{"formula": "forsterite (Mg₂SiO₄)", "xc": "HSE", "calculated direct band gap [eV]": 6.69, "ρ [g cm⁻³]": 3.22, "decomposition energy (negative if stable) [meV/atom]": -31, "lab value": "band gap = 8.4 eV (forsterite, single crystal), density = 3.222 g/cm³ (300 K)"}
{"formula": "TeI2Br", "sg": "C2/m", "xc": "optB86b-vdW", "ΔHf [eV/atom]": -0.09}
{"formula": "HfBa₂S₄", "sg": "I4/mmm, #139", "xc": "r2SCAN+rVV10", "wavenumber of the strongest IR band [1/cm]": 370, "IR intensity of the strongest mode [km/mol per formula unit]": 1603, "total IR intensity per unit volume [km/mol per Å³]": 26.57, "strength of the most intense infrared absorption line normalised to the summed strength of all lines [%]": 32, "highest zone-centre vibrational wavenumber excluding the longitudinal-optical (LO) shift [1/cm]": 370}
{"formula": "ScCuTeSe", "sg": "P2₁/m, #11", "xc": "HSE", "ΔHf [eV/atom]": -1.18}
{"formula": "AlGaTe₄", "sg": "Cm, #8", "xc": "HSE06+D3", "ΔHf [eV/atom]": -0.30}
{"formula": "KGe₇As₈P₃", "sg": "Pmc2₁, #26", "xc": "r2SCAN+rVV10", "remark": "without LO-TO splitting", "highest optical phonon frequency at Γ [1/cm]": 377}
{"formula": "VTaH₃", "sg": "P4/nmm, #129", "xc": "r²SCAN", "ρ [g cm⁻³]": 9.96, "decomposition energy (negative if stable) [meV/atom]": 41, "cohesive energy per atom [eV/atom]": 4.14, "DOS at the Fermi level [per eV per atom]": 0.29}
{"formula": "Tl₆SrBa", "sg": "P4/mmm, #123", "case": "wavelength: 633, thickness: 10", "xc": "GGA-PBE", "minimum ħω_p over polarizations [eV]": 5.83, "R(633 nm) [%]": 83, "−Re(ε)/Im(ε) at a wavelength of 633 nm": 2.34, "lightness in CIE L*a*b* colour space": 90, "CIELAB a*": 4, "color coordinate b*": 5}
{"formula": "BaMg(CO3)2", "sg": "R-3c", "xc": "r²SCAN", "calculated bandgap [eV]": 4.98}
{"formula": "beta-GaSe", "sg": "P6₃/mmc, #194", "xc": "r2SCAN+rVV10 with independent particles and HSE06's gap", "IPA optical dielectric constant": 7.20, "variation of the optical absorption onset with polarisation [eV]": 1.30, "maximum theoretical power conversion efficiency (PCE) of a solar absorber layer 500 nm thick [%]": 18.3, "α at λ = 589 nm [per μm]": 1.05, "lab value": "electronic permittivity = 5.76 (hexagonal, along c)"}
{"formula": "Ba₅O₆", "sg": "Cm, #8", "xc": "r²SCAN", "high-frequency dielectric constant": 3.83, "minimum optical phonon frequency at q = 0 [1/cm]": 43, "highest Γ-point phonon frequency including LO–TO splitting [1/cm]": 931, "mean infrared-active phonon frequency [1/cm]": 116}
{"formula": "Pb₆TlS₇", "sg": "R3̄, #148", "xc": "r²SCAN", "V/N [Å^3/atom]": 26.4}